DD-RSH-CAM predicts that a Se atom occupying a P lattice site (Se_{P}) in ordered Ga0.25Al0.75P [P-43m, cubic] (ordered phase of the alloy) (remark: a further charge may be stable; this method missed its lab check) has an upper limit of the stable charge-state range of 1 e and a minimum stable charge q_min of 0.00 e.

DD-RSH-CAM gives a Zr atom occupying a Mg lattice site (Zr_{Mg}) in magnesium aluminate spinel (remark: a further charge may be stable) an upper limit of the stable charge-state range of 2 e and a minimum stable charge q_min of 0.00 e.

r2SCAN with HSE06 band edges predicts that a Ce atom occupying an Al lattice site (Ce_{Al}) in ordered In0.25Al0.75P [P-43m, cubic] (ordered phase of the alloy) (remark: not checked against measurements) has an upper limit of the stable charge-state range of 1 e and a minimum stable charge q_min of 0.00 e.

DD-RSH-CAM gives a Rh atom occupying a Mg lattice site (Rh_{Mg}) in ordered Mg0.5Zn0.5O [Pmc21, orthorhombic] (ordered phase of the alloy) (remark: a further charge may be stable) an upper limit of the stable charge-state range of 3 e and a minimum stable charge q_min of -1 e.

r2SCAN with HSE06 band edges gives a Ba atom occupying a Zn lattice site (Ba_{Zn}) in cubic zinc sulfide (remark: a charge may not be stable) an upper limit of the stable charge-state range of 2 e.

DD-RSH-CAM gives Rh on Zn's site in Zn4SeS3 [P-43m] (an ordered alloy) (remark: a charge may not be stable) an upper limit of the stable charge-state range of 2 e.

DFT-HSE06 gives a Gd atom occupying a Hf lattice site (Gd_{Hf}) in ordered Hf0.5Zr0.5O2 [P21, monoclinic] (ordered phase of the alloy) (remark: not checked against measurements) an upper limit of the stable charge-state range of 1 e and a minimum stable charge q_min of -1 e.

r2SCAN+rVV10 with HSE06 band edges gives a K atom occupying a Hf lattice site (K_{Hf}) in CdI2-type hafnium disulfide an upper limit of the stable charge-state range of 1 e.

DFT-HSE06 predicts that a Hf atom occupying a Pb lattice site (Hf_{Pb}) in orthorhombic lead zirconate (Wyckoff site 4g, coordinated by 4 O atoms, average bond length 2.50 Å) (remark: a further charge may be stable) has an upper limit of the stable charge-state range of 2 e and a minimum stable charge q_min of -1 e.

DD-RSH-CAM gives a K atom occupying an Al lattice site (K_{Al}) in ordered Sc0.125Al0.875N [Cm, monoclinic] (chemically ordered alloy, 2a site, 4 N neighbors, mean bond length 1.91 Å) (remark: a further charge may be stable) an upper limit of the stable charge-state range of 2 e.

r2SCAN+rVV10 with HSE06 band edges predicts that In on Bi's site in rhombohedral Bi2Te3 [R-3m] (remark: a further charge may be stable; a charge may not be stable; this method missed its lab check) has an upper limit of the stable charge-state range of 0.00 e and a minimum stable charge q_min of -1 e.

DFT-HSE06 gives Sc on Ge's site in Ge4SeS3 [P-1] (an ordered alloy, on the 2i site with 3 S neighbours at a mean 2.44 Å) (remark: a further charge may be stable; this method missed its lab check) an upper limit of the stable charge-state range of 1 e and a minimum stable charge q_min of 0.00 e.

DFT-HSE06 gives an Ag atom occupying a Sb lattice site (Ag_{Sb}) in tellurantimony (antimony telluride) (remark: a further charge may be stable; this method missed its lab check) an upper limit of the stable charge-state range of 0.00 e and a minimum stable charge q_min of -2 e.

r2SCAN with HSE06 band edges predicts that a Bi atom occupying a Zn lattice site (Bi_{Zn}) in cubic zinc selenide (remark: a further charge may be stable) has an upper limit of the stable charge-state range of 1 e and a minimum stable charge q_min of 0.00 e.

DD-RSH-CAM predicts that interstitial Mg in Al4Sb3As [P-43m] (an ordered alloy) (remark: a further charge may be stable; a lower state may be missing; this method missed its lab check) has an upper limit of the stable charge-state range of 2 e.

DD-RSH-CAM predicts that a F atom occupying an As lattice site (F_{As}) in ordered Ga0.875Al0.125As [F-43m, cubic] (ordered alloy, 16e Wyckoff site, mixed Al1Ga3 coordination shell, average bond length 2.45 Å) (remark: a further charge may be stable) has an upper limit of the stable charge-state range of 2 e and a minimum stable charge q_min of 0.00 e.

r2SCAN with HSE06 band edges gives Si on Al's site in Al8SbAs7 [F-43m] (an ordered alloy, on the 16e site with 3 As + 1 Sb neighbours at a mean 2.49 Å) (remark: this method missed its lab check) an upper limit of the stable charge-state range of 1 e and a minimum stable charge q_min of 0.00 e.

DFT-HSE06 predicts that an Au atom occupying a Hf lattice site (Au_{Hf}) in hafnium silicate [I41/amd, tetragonal] (remark: a charge may not be stable; the carriers may be the host's own) has an upper limit of the stable charge-state range of 3 e.

DFT-HSE06 gives a K interstitial (K_{i}) in bromellite (beryllium oxide) (remark: a lower state may be missing; the carriers may be the host's own; a further charge may be stable; this method missed its lab check) an upper limit of the stable charge-state range of 1 e and a minimum stable charge q_min of 0.00 e.

DD-RSH-CAM gives a Nb atom occupying a Ge lattice site (Nb_{Ge}) in α-quartz germanium dioxide (remark: this method missed its lab check) an upper limit of the stable charge-state range of 1 e and a minimum stable charge q_min of -1 e.

DD-RSH-CAM gives a Si atom occupying a Sb lattice site (Si_{Sb}) in ordered AlSb0.5As0.5 [P-4m2, tetragonal] (ordered phase of the alloy) (remark: this method missed its lab check) an upper limit of the stable charge-state range of 0.00 e and a minimum stable charge q_min of -1 e.

DFT-HSE06 gives Sr on Sc's site in cubic Sc2O3 [Ia-3] (on the 8a site with 6 O neighbours at a mean 2.12 Å) (remark: not checked against measurements) an upper limit of the stable charge-state range of 1 e.

r2SCAN with HSE06 band edges gives Au on Mg's site in MgZn3Se4 [P-43m] (an ordered alloy) (remark: this method missed its lab check) an upper limit of the stable charge-state range of 1 e and a minimum stable charge q_min of -1 e.

DFT-HSE06 predicts that a Fe interstitial (Fe_{i}) in cubic cadmium sulfide [F-43m, cubic] (remark: a lower state may be missing; a further charge may be stable; this method missed its lab check) has an upper limit of the stable charge-state range of 2 e and a minimum stable charge q_min of 0.00 e.

DD-RSH-CAM predicts that a Be atom occupying a Ga lattice site (Be_{Ga}) in zinc-blende gallium antimonide (remark: this method missed its lab check) has an upper limit of the stable charge-state range of 0.00 e and a minimum stable charge q_min of -1 e.

DD-RSH-CAM predicts that a W interstitial (W_{i}) in ordered GeSe0.75S0.25 [P-1, triclinic] (ordered phase of the alloy) (remark: a lower state may be missing; a charge may not be stable; a further charge may be stable; this method missed its lab check) has an upper limit of the stable charge-state range of 4 e and a minimum stable charge q_min of -3 e.

r2SCAN with HSE06 band edges gives an Al atom occupying a Ti lattice site (Al_{Ti}) in cubic strontium titanate (remark: a further charge may be stable; this method missed its lab check) an upper limit of the stable charge-state range of 1 e and a minimum stable charge q_min of -1 e.

r2SCAN with HSE06 band edges predicts that Pd on Zn's site in Zn2SnO4 [P4122] (on the 4a site with 6 O neighbours at a mean 2.13 Å) (remark: a further charge may be stable) has an upper limit of the stable charge-state range of 2 e and a minimum stable charge q_min of 0.00 e.

DD-RSH-CAM predicts that a Bi atom occupying a Ca lattice site (Bi_{Ca}) in α-calcium fluoride (remark: a further charge may be stable; the carriers may be the host's own; a charge may not be stable) has an upper limit of the stable charge-state range of 3 e.

DD-RSH-CAM gives a Ta interstitial (Ta_{i}) in Bi3SbTe6 [R-3m, rhombohedral] (ordered phase of the alloy) (remark: a lower state may be missing; a charge may not be stable; a further charge may be stable; this method missed its lab check) an upper limit of the stable charge-state range of 5 e.

DFT-HSE06 gives a Si interstitial (Si_{i}) in ordered Mg0.75Cd0.25Te [P-43m, cubic] (ordered phase of the alloy) (remark: a lower state may be missing; the guest may have taken a host atom's site; a further charge may be stable; this method missed its lab check) an upper limit of the stable charge-state range of 4 e.

DD-RSH-CAM gives Ir on Pb's site in rock-salt PbSe [Fm-3m] (remark: this method missed its lab check) an upper limit of the stable charge-state range of 1 e and a minimum stable charge q_min of 0.00 e.